DFT results

MoOF* → MoF* + O* on Mo(110) already carrying 8.9 × 10¹⁴ C adatoms/cm², slab cell with a surface area of 1.12 nm² by RPBE//rev-vdW-DF2 (remark: the surface itself rearranges; the layer rearranges into a higher form than its reference, and a lower one may exist; the layer has a lower arrangement that the search missed; may include a further rebuilding of the surface; the top lies below the separated reactants or products) → activation barrier for the back reaction starting from separately adsorbed products 1.11 eV